rVV10 run on trigonal GeSnS3Te (P3m1), -0.5% (0001) biaxial strain (remark: without LO-TO splitting) finished: highest Γ-point phonon frequency = 317 1/cm
HSE run on Rh3NiGa2 (P-3m1) (remark: without LO-TO splitting) finished: highest Γ-point phonon frequency = 248 1/cm
GGA-PBEsol run on orthorhombic LaHgS2 (Pmma) (remark: without LO-TO splitting) finished: highest Γ-point phonon frequency = 234 1/cm
GGA-PBEsol run on Ti2Ru2NiCuAl2 (P-4m2) (remark: without LO-TO splitting) finished: highest Γ-point phonon frequency = 345 1/cm
GGA-PBEsol run on cubic Nb2TaMo (Fm-3m) (remark: without LO-TO splitting) finished: highest Γ-point phonon frequency = 230 1/cm
GGA-PBEsol run on CaS2 (I4/mcm) (remark: without LO-TO splitting) finished: highest Γ-point phonon frequency = 482 1/cm
HSE run on rhombohedral MgZnSn2O6 (R3) (remark: without LO-TO splitting) finished: highest Γ-point phonon frequency = 648 1/cm
SevenNet-0 (machine-learned potential) run on tetragonal WAl (P4/mmm), at the lattice parameters of TiAl (remark: without LO-TO splitting) finished: highest Γ-point phonon frequency = 252 1/cm
GGA-PBEsol run on orthorhombic Si2Se3S (Fmm2) (remark: without LO-TO splitting) finished: highest Γ-point phonon frequency = 270 1/cm
DFT-LDA run on HfTa3CN3 (Pm-3m) (remark: without LO-TO splitting) finished: highest Γ-point phonon frequency = 602 1/cm
HSE run on trigonal Sb2AlNAs2 (P3m1) (remark: without LO-TO splitting) finished: highest Γ-point phonon frequency = 405 1/cm
HSEsol run on cubic Mg3Ga (Pm-3m) (remark: without LO-TO splitting) finished: highest Γ-point phonon frequency = 276 1/cm